First-principles data

optB86b-vdW on r2SCAN geometries run on tantalum nitride [P-6m2, no. 187], Cu dissolved, Δμi ≤ 0 and vacancy E_f ≥ 0 as the only bounds on the rich limits, no limits from other compounds (remark: the same calculation in r2SCAN missed its lab check) finished: equilibrium activation energy of diffusion by Ta vacancies, from its most stable site (Ta-rich) = 6.12 eV, equilibrium activation energy of diffusion by Ta vacancies, from its most stable site (N-rich) = 3.45 eV
r2SCAN run on Ta2C [P-3m1], dissolved Ni, rich limits set by the pure elements or spontaneous vacancies, ignoring other compounds (remark: this method missed its lab check) finished: equilibrium activation energy of diffusion by Ta vacancies, from its most stable site (Ta-rich) = 7.87 eV, equilibrium activation energy of diffusion by Ta vacancies, from its most stable site (C-rich) = 6.77 eV
r2SCAN run on tantalum carbide [Fm-3m, no. 225], Ru dissolved, Δμi ≤ 0 and vacancy E_f ≥ 0 as the only bounds on the rich limits, no limits from other compounds (remark: this method missed its lab check) finished: equilibrium activation energy of diffusion by Ta vacancies, from its most stable site (Ta-rich) = 7.11 eV, equilibrium activation energy of diffusion by C vacancies, from its most stable site (Ta-rich) = 5.31 eV, equilibrium activation energy of diffusion by Ta vacancies, from its most stable site (C-rich) = 6.48 eV, equilibrium activation energy of diffusion by C vacancies, from its most stable site (C-rich) = 7.20 eV
RPBE on r2SCAN geometries run on ditantalum nitride [P-31m, no. 162], Ni dissolved, Δμi ≤ 0 and vacancy E_f ≥ 0 as the only bounds on the rich limits, no limits from other compounds (remark: the same calculation in r2SCAN missed its lab check) finished: equilibrium activation energy of diffusion by Ta vacancies, from its most stable site (Ta-rich) = 5.00 eV, equilibrium activation energy of diffusion by Ta vacancies, from its most stable site (N-rich) = 3.83 eV